First-principles data

Crystal  System  Functional  Remark  Result
(110) surface of ZnF2 with one extra ZnF2 unit  ligand transfer F* + SiHCl(CH3)2 → Cl* + SiHF(CH3)2, which hands Cl to the added Zn atom (originally bonded to 5 F), surface unit cell of 1.65 nm²  r²SCAN+rVV10  -  Bader charge of the reacting F atom at the transition state -0.85 e; Bader charge of the reacting Si atom at the transition state 2.91 e; Bader charge of the reacting Cl atom at the transition state -0.63 e
HfOF2 in amorphous form  ligand transfer F* + HCl → Cl* + HF, which hands Cl to a top Hf atom (originally bonded to 6 F), surface unit cell of 1.39 nm²  r²SCAN+rVV10  one site of one small amorphous model  Bader charge of the reacting F atom at the transition state -0.69 e; Bader charge of the reacting Hf atom at the transition state 2.89 e; Bader charge of the reacting H atom at the transition state 0.55 e; Bader charge of the reacting Cl atom at the transition state -0.52 e